DFT results

ωB97M-V//ωB97X-D3(BJ) predicts that the reaction of SiHCl3 with (CH3)2NNH2 to form SiHCl2NHN(CH3)2 and HCl in the gas phase (remark: this method missed its lab check on activation energies) has an enthalpy barrier at 298 K with respect to the free reactants on the singlet potential energy surface of 45.1 kJ/mol.

harmonic transition-state theory on RPBE//rev-vdW-DF2 predicts that the reaction Rh(MeCp)(chd)* + O* → Rh(cyclo[C(CH2)CHCHCHCH])(chd)* + OH* on Rh(211) (chd: 1,3-cyclohexadiene) (remark: a bond is so stretched that an adsorbate may be little more than its pieces) has a log10(k_rev/s⁻¹) at 300 °C, per site at unit coverages of -11.1.

transition-state theory with Eckart tunneling on ωB97M-V//ωB97X-D3(BJ) gives the formation of Ta(N(CH3)2)4(SiH3) and HN(CH3)2 from Ta(N(CH3)2)5 and SiH4 in the gas phase (remark: not checked against measurements) a log10 of the reaction efficiency k/k_coll at 100 °C in the high-pressure limit of -22.0, a log10 of the reaction efficiency k/k_coll at 200 °C in the high-pressure limit of -18.4, a log10 of the reaction efficiency k/k_coll at 300 °C in the high-pressure limit of -15.9 and a log10 of the reaction efficiency k/k_coll at 400 °C in the high-pressure limit of -14.2.

ωB97M-V//ωB97X-D3(BJ) predicts that the gas-phase dissociation C4H2 → CHCC + CH (parent molecule: butadiyne) (remark: not checked against measurements) has a bond dissociation energy (BDE) at 0 K of 8.68 eV.

r²SCAN gives Li2BaSi in No. 59 (r²SCAN geometry, a < c < b setting) (remark: its Fermi surface is small, so slight doping could change this greatly) a ρ₀λ product along a (constant mean free path approximation) of 146 ×10⁻¹⁶ Ω m², a resistivity–mean free path product for transport along b, constant-λ approximation of 298 ×10⁻¹⁶ Ω m², a ρλ along the c axis at constant λ of 264 ×10⁻¹⁶ Ω m² and a resistivity scaling figure of merit ρλ (constant-λ approximation, from orientation-averaged σ) of 214 ×10⁻¹⁶ Ω m².

PBE0-D3(BJ) gives gaseous Ti(tBu)Cl3 a coordination bond length Ti-C, central atom to ligand of 2.042 angstrom, a coordination bond length Ti-Cl, central atom to ligand of 2.192 angstrom, an IAO atomic charge at the Ti centre of 1.23 e and an atoms-in-molecules (AIM) charge of the central Ti atom of 1.97 e.

PBE0-D3(BJ)//ωB97X-D3(BJ) predicts that the electron-attachment-induced cleavage of vapor-phase Hf(O)H into neutral HfH and the atomic oxygen anion (remark: not checked against measurements) has a 0 K thermochemical limit for the reaction of 6.46 eV.

ωB97M-V//r²SCAN+rVV10 predicts that SiH4 on hydroxyl-covered β-Ga2O3(010), terminal OH density 5.8 nm⁻², bridging OH density 5.8 nm⁻² (undissociated, 0.73 molecules/nm²) (remark: not checked against measurements) has an adsorption energy (negative if bound) of -0.37 eV.

PBEsol gives Ni segregated at the Σ9 (114)[1-10] symmetric tilt grain boundary in bcc Mo (solute coverage of one atom per 0.84 nm²) (remark: only its sign in r2SCAN was checked against measurements) a Rice-Wang ΔW_sep per solute, no solute migration to a better surface site after cleavage (< 0 embrittling) of 0.00 eV.

r²SCAN+rVV10 predicts that a substrate-free film of 10 cation layers cut parallel to (0001) from a wurtzite-type GaN crystal (P63mc) (before adsorption) (remark: not checked against measurements; the relaxation didn't fully converge) has an average cation Bader charge in cation layer 1 (counted from the positive polar surface) of 1.24 e, an average cation Bader charge in cation layer 2 (counted from the positive polar surface) of 1.60 e, an average cation Bader charge in cation layer 3 (counted from the positive polar surface) of 1.62 e, an average cation Bader charge in cation layer 4 (counted from the positive polar surface) of 1.62 e, an average cation Bader charge in cation layer 5 (counted from the positive polar surface) of 1.62 e and an average cation Bader charge in cation layer 6 (counted from the positive polar surface) of 1.62 e.

RPBE ΔSCF on r²SCAN+rVV10 geometries predicts that a Cl atom (in Cl5W; bonded to W) of reacted WCl6 (split into Cl5W (on Ir) and Cl (on Ir)) on clean Ir(111) (coverage 0.98 × 10¹⁴ cm⁻²) (remark: not checked against measurements; other products may be lower; a charge-transfer final state, so the main line may lie higher) has a ΔBE(Cl 2p3/2) vs. Cl bonded to W in WCl6(g) (adsorbate-free surface work function Φ added) of -2.45 eV.

HSE06 (partly with r²SCAN force constants) + T-matrix and Boltzmann transport predicts that Ru_Al in α-Al2O3 (direction-averaged, defect charge -1, carrier-phonon scattering not included) (remark: the same calculation in r2SCAN missed its lab check on dopants that give free carriers; the defect's scattering is probably a little low) has a defect concentration at which κ_latt(300 K) is 10% below its defect-free value of 3e+19 cm⁻³ and a defect concentration at which κ_latt(300 K) is 50% below its defect-free value of 5.1e+20 cm⁻³.

PBEsol predicts that monoclinic (P21/c) Hf0.5Zr0.5O2 where Al and Ge occupy 6.25% and 3.12% of the cation sites and compensating vacancies occupy 1.56% of the O sites (zero external stress, random alloy modelled by one Zr15Hf14Al2GeO63 SQS) (remark: not checked against measurements) has a direction-averaged optical permittivity of 5.00.

r²SCAN with semicore states predicts that an O atom (bonded to 1 In, 1 Ga and 1 Zn at 1.86 to 2.10 Å) in InGaZnO4 in a low-density amorphous state at 5.53 g/cm³ (defect-free, melt-quenched sample 8) (remark: such values missed their lab check; a learned potential made the glass) has a C_Q (e²qQ/h) of ¹⁷O of 4.33 MHz.

PBEsol predicts that the (11-24) twin boundary in WC-type TaN (remark: not checked against measurements) has an excess energy of the grain boundary per unit area of 2.702 J/m2.

LDA predicts that Si:HfO2, tetragonal P42/nmc, 6.25% cation-site substitution, dopants ordered into adjacent cation planes in turn perpendicular to the polar-phase c axis (Hf30Si2O64 periodic cell, no epitaxial constraint, relaxed lattice) (remark: the same calculation in r2SCAN+rVV10 missed its lab check; the tetragonal cell is distorted, and is tetragonal only on average; the cell is held, and may deform if free; linear only in small fields) has a one third of the trace of the static dielectric tensor at fixed strain of 40.6, a smallest principal value of εr^S (static) of 21.8, an intermediate principal low-frequency dielectric constant at constant strain, ionic plus electronic of 39.1 and a largest principal static dielectric constant at fixed strain of 60.8.